According to r2SCAN meta-GGA, an O atom (neighbours Ga at 1.90 Å (which has 4 O), Zn at 1.99 Å (3 O), Zn at 2.02 Å (4 O), Zn at 2.12 Å (4 O); 3.71 Å from the defect) at an O vacancy holding one H (charge 0; as H on metal; the missing O was bonded to 2 Ga and 1 Zn; nearest metals Ga at 1.7 Å, Ga at 1.9 Å, Zn at 2.3 Å, Zn at 3.0 Å and Zn at 3.3 Å) in a-Ga-Zn-O (cation ratio Ga:Zn = 1:1) (remark: a learned potential made the glass; it may ionize in a larger cell; this form is never the stable one in HSE06) has a s-projected atomic spin population (PAW sphere) of 0.004 electrons and a p-projected spin density integrated over the atomic PAW sphere of 0.019 electrons.
At the LAK on r2SCAN geometries level, a Zn atom (neighbours O at 1.85, 1.87 and 2.04 Å; nearest metal Zn at 2.87 Å; 2.71 Å from the defect) at an O vacancy holding one H (charge 0; as H on metal; the missing O was bonded to 4 Zn; nearest metals Zn at 1.9 Å, Zn at 2.1 Å, Zn at 2.1 Å, Zn at 2.7 Å and Zn at 3.3 Å) in a-In-Zn-O (cation ratio In:Zn = 1:3) (remark: a learned potential made the glass; the structure isn't a minimum in HSE06; it may ionize in a larger cell; this form is never the stable one in HSE06) shows a s-projected atomic spin population (PAW sphere) of 0.020 electrons, a p-projected spin density integrated over the atomic PAW sphere of 0.034 electrons and a d-projected spin population within the atomic PAW sphere of 0.015 electrons.
According to r2SCAN meta-GGA, a Ga atom (neighbours O at 1.82, 1.87 and 1.89 Å; nearest metal Zn at 2.79 Å; 2.0 Å from the defect) with the most spin in its sphere at an O vacancy (charge +1; the missing O was bonded to 1 In and 2 Ga; nearest metals In at 1.4 Å, Ga at 2.0 Å, Ga at 2.4 Å, In at 3.3 Å and Zn at 3.5 Å) in amorphous In-Ga-Zn-O (In:Ga:Zn = 2:3:1) (remark: a learned potential made the glass; this form is never the stable one in HSE06) has a s-projected atomic spin population (PAW sphere) of 0.070 electrons, a p-projected spin density integrated over the atomic PAW sphere of 0.091 electrons and a d-projected spin population within the atomic PAW sphere of 0.009 electrons.
At the r2SCAN meta-GGA level, an O atom (neighbours In at 2.06 Å (which has 6 O), In at 2.07 Å (6 O), In at 2.14 Å (4 O); 3.14 Å from the defect) at an O vacancy with one H 3.4 Å away (charge 0; as H on metal; the missing O was bonded to 2 In and 1 Ga; the metals nearest to the vacant site are In at 2.0 Å, In at 2.1 Å, In at 3.4 Å, In at 3.5 Å and In at 3.7 Å) in a-In-Ga-O (cation ratio In:Ga = 3:1) (remark: a learned potential made the glass; this form is never the stable one in HSE06) shows a s-projected atomic spin population (PAW sphere) of 0.007 electrons and a p-projected spin density integrated over the atomic PAW sphere of 0.080 electrons.
At the HSE06 on r2SCAN geometries level, an In atom (neighbours O at 2.05, 2.08, 2.13, 2.15 and 2.20 Å; nearest metal Zn at 2.98 Å; 3.14 Å from the defect) at an O vacancy holding one H (charge 0; as H on metal; the missing O was bonded to 1 In, 1 Ga and 2 Zn; nearest metals Zn at 2.0 Å, Zn at 2.0 Å, Ga at 2.5 Å, In at 2.6 Å and Ga at 3.3 Å) in InGaZnO$_{4}$ with an amorphous structure (remark: a learned potential made the glass; this form is never the stable one in HSE06) shows a s-projected atomic spin population (PAW sphere) of 0.002 electrons, a p-projected spin density integrated over the atomic PAW sphere of 0.002 electrons and a d-projected spin population within the atomic PAW sphere of 0.001 electrons.
According to HSE06 on r2SCAN geometries, an H atom (neighbours Zn at 1.58 Å (which has 3 O), Ga at 1.79 Å (4 O); nearest O at 2.39 and 2.56 Å) at an O vacancy with one H 3.1 Å away (charge 0; as H on metal; the missing O was bonded to 1 In, 1 Ga and 2 Zn; the metals nearest to the vacant site are Zn at 1.9 Å, In at 2.2 Å, In at 2.4 Å, Ga at 2.7 Å and Ga at 3.4 Å) in amorphous In-Ga-Zn-O (In:Ga:Zn = 4:2:3) (remark: a learned potential made the glass; it may ionize in a larger cell; this form is never the stable one in HSE06) has a s-projected atomic spin population (PAW sphere) of 0.004 electrons.
At the r2SCAN meta-GGA level, an In atom (neighbours O at 2.04, 2.09, 2.12, 2.16 and 2.37 Å; nearest metal In at 2.98 Å; 2.83 Å from the defect) at an O vacancy holding one H (charge 0; as H on metal; the missing O was bonded to 3 In; nearest metals In at 1.9 Å, In at 2.3 Å, In at 2.8 Å, In at 3.1 Å and Ga at 3.1 Å) in amorphous In-Ga-Zn-O (In:Ga:Zn = 4:1:1) (remark: a learned potential made the glass; the structure isn't a minimum in HSE06; this form is never the stable one in HSE06) shows a s-projected atomic spin population (PAW sphere) of 0.004 electrons, a p-projected spin density integrated over the atomic PAW sphere of 0.003 electrons and a d-projected spin population within the atomic PAW sphere of 0.001 electrons.
At the HSE06 on r2SCAN geometries level, a Zn atom (neighbours O at 1.94, 1.96, 2.05 and 2.14 Å; nearest metal Ga at 2.89 Å; 5.11 Å from the defect) at an O vacancy with one H 2.9 Å away (charge 0; as H on metal; the missing O was bonded to 1 Ga and 3 Zn; the metals nearest to the vacant site are Zn at 1.7 Å, Zn at 1.9 Å, Ga at 3.4 Å, Zn at 3.4 Å and Ga at 3.6 Å) in amorphous Ga-Zn oxide (Ga:Zn = 1:2) (remark: a learned potential made the glass; this form is never the stable one in HSE06) shows a s-projected atomic spin population (PAW sphere) of 0.002 electrons, a p-projected spin density integrated over the atomic PAW sphere of 0.001 electrons and a d-projected spin population within the atomic PAW sphere of 0.000 electrons.